Computed values

At the SCAN level, Ba5SnS6 (C2/m) (remark: doubtful: it includes the strain energy of another functional's geometry) shows an E_f of -2.07 eV atom⁻¹.

According to DFT (LDA), TlNaS (P4/nmm) has a calculated energy band gap of 1.02 eV.